[PBEsol] In2AlGaP2As2 [Fmm2]: V/N = 24.0 Å³ per atom